First-principles data

With r²SCAN, we obtain for FeNiGaAl intermetallic (F-43m) a reflectance at a wavelength of 450 nm of 39 %, a reflectance at a wavelength of 550 nm of 57 %, a reflectance at a wavelength of 633 nm of 60 % and a reflectance at a wavelength of 650 nm of 60 %. Calculations on the francium barium antimonide FrBaSb (Pnma) with r2SCAN+rVV10 yield a Ba–Sb nearest-neighbor distance of 3.47 Å and a Fr–Sb nearest-neighbor distance of 3.97 Å. With r2SCAN+rVV10, we obtain for C14H12CdN6O2S2 (P21/c) an average volume per atom of 11.0 Å³ per atom. Calculations on Ni2Te (P-3m1) with r2SCAN+rVV10 yield a Te-site Vzz of -4.30 ×10²¹ V/m² and an electric field gradient asymmetry η at the tellurium nucleus of 0.00. With r²SCAN, we obtain for LaPd9In2 intermetallic (P4/mmm) an average QTAIM charge of La of 1.46 e, an average QTAIM charge of Pd of -0.35 e and an average QTAIM charge of In of 0.84 e. Calculations on the rubidium thallium beryllium fluoride Rb3TlBe2F8 (P-3m1) with r²SCAN yield a number of electrons in occupied 4p states per Rb atom of 5.9, an occupied Rb 4p band center relative to the valence band maximum of -8.09 eV, a number of electrons in occupied 6s states per Tl atom of 1.8, an occupied Tl 6s band center relative to the valence band maximum of -1.72 eV, a number of electrons in occupied 6p states per Tl atom of 0.4 and an occupied Tl 6p band center relative to the valence band maximum of -3.36 eV. With r²SCAN, we obtain for SrCu2In4 intermetallic (Pnma) a formation energy from the elements of -0.25 eV/atom. With r²SCAN, we obtain for LiH3F4 (R-3c) a H–F nearest-neighbor distance of 1.01 Å and a Li–F nearest-neighbor distance of 2.07 Å. With r2SCAN shifted to the HSE06 gap, we obtain for AgAlS2 (silver aluminium sulfide) (R-3m) a photon energy hν at the 1 per micron onset of direct absorption of 3.20 eV, a calculated E_onset − Eg of 0.55 eV, a photon energy hν at the 10 per micron onset of direct absorption of 3.63 eV, a direct-transition absorption coefficient α(589 nm) of 0.00 per μm and a theoretical maximum power conversion efficiency of a 0.5 μm thick solar cell from direct absorption of 2.0 %. Calculations on Cd(XeF2)(BF4)2 (P21/c) with r2SCAN+rVV10 yield a Bader volume averaged over Cd sites of 13.2 Å³, a Bader volume averaged over B sites of 1.0 Å³, a Bader volume averaged over Xe sites of 32.4 Å³ and a Bader volume averaged over F sites of 14.1 Å³. Calculations on CaHF (calcium hydride fluoride) (F-43m) with r²SCAN yield a r²SCAN energy gap without spin-orbit interaction of 5.15 eV. Calculations on Sr8Si11 (Imm2) with r²SCAN yield an orbital-resolved DOS at EF for Sr 4d (eV⁻¹ per Sr atom) of 0.52 and an orbital-resolved DOS at EF for Si 3p (eV⁻¹ per Si atom) of 0.32. Calculations on AgAu3Ga (P21/m) with r²SCAN yield an abs. cross section per particle volume (small sphere in water, 400–700 nm) of 21 μm²/μm³ and an abs. cross section per particle volume (small sphere in water, 700–1350 nm) of 2.6 μm²/μm³. Calculations on CaSi(PO4)2 (C2/m) with r²SCAN yield a K/μ of 1.35, a P-wave velocity VP of 7.88 km/s, a S-wave velocity VS of 4.81 km/s, an average sound velocity of 5.31 km/s, a Debye temperature (ΘD) of 712 K and a theoretical minimum κL of 2.0 W/m-K. With r2SCAN+rVV10, we obtain for PtAuSe4 (C2/m) an average volume per atom of 20.6 Å³ per atom. With r2SCAN+rVV10, we obtain for the cesium scandium sulfide Cs3ScS3 (C2/m) a Sc-site Vzz of 3.55 ×10²¹ V/m², an electric field gradient asymmetry η at the scandium nucleus of 0.24, a Sc quadrupolar coupling constant CQ (absolute value) of 18.9 MHz and a highest Sc NQR frequency of 4.02 MHz.